1. cubic AgMoHf$_{2}$ in Fm-3m: SCAN computed energy band gap 0.00 eV
2. trigonal Ge$_{5}$S$_{2}$Se$_{6}$Te$_{2}$ in P3m1: HSE06 hybrid DFT computed energy band gap 0.00 eV
3. tetragonal CdGeN$_{2}$ in I-4m2: HSE06 hybrid DFT computed energy band gap 0.84 eV
4. rock-salt SrO: MS2 computed energy band gap 3.59 eV; vs lab value: band gap 6.0 eV (NaCl type, approximate)
5. orthorhombic NbVP$_{2}$ in Pmc2$_{1}$: PBEsol+DMFT computed energy band gap 0.00 eV
6. monoclinic Al$_{2}$InScN$_{4}$ in C2/m, (100) in-plane biaxial strain of +0.8%: GW (G₀W₀@r2SCAN) computed energy band gap 3.29 eV
7. orthorhombic InScMgSi in Pmmm: HSE12s computed energy band gap 0.00 eV
8. BaTaNbO6 in Cm: r2SCAN meta-GGA computed energy band gap 4.09 eV
9. orthorhombic Cu$_{2}$MoTi in Imm2: vdW-DF-cx computed energy band gap 0.00 eV
10. tetragonal Be$_{4}$HgS$_{5}$ in I-4m2, -3% uniaxial deformation along [110], cell otherwise fixed: PBE0 computed energy band gap 3.84 eV
11. trigonal Zr$_{2}$S$_{2}$SeTe in P3m1, under biaxial strain of +1.5% in the (0001) plane, other dimensions fixed: HSE06+D3(BJ) computed energy band gap 0.00 eV
12. trigonal In$_{2}$ScN$_{3}$ in P-3m1, under biaxial strain of -2.25% in the (0001) plane, other dimensions fixed: WC computed energy band gap 1.25 eV